Calculated properties

Crystal & Space group & Case & Functional & Density of states within about 0.4 eV of the Fermi level [states/eV per atom] \\
\hline
monoclinic Ba$_{5}$CaSi$_{12}$ & Cm & close pair & r²SCAN & 0.462 \\